[r2SCAN+D3(BJ)] VAsO5 (P4/nmm), on the lattice of VPO5 (remark: without LO-TO splitting): highest phonon wavenumber at q = 0 (without LO–TO splitting) = 1042 cm-1
[hybrid DFT (HSE06)] trigonal LaNO2Sc2 (P-3m1) (remark: without LO-TO splitting): highest phonon wavenumber at q = 0 (without LO–TO splitting) = 575 cm-1
[MACE-MPA-0 (machine-learned potential)] cubic Ag4PdYb (F-43m), in the unit cell of YbPdCu4 (remark: without LO-TO splitting): highest phonon wavenumber at q = 0 (without LO–TO splitting) = 454 cm-1
[r2SCAN+rVV10] monoclinic S5SeW2Zr (Cm), biaxial ε∥ = +1.5%, (001) plane (remark: without LO-TO splitting): highest phonon wavenumber at q = 0 (without LO–TO splitting) = 423 cm-1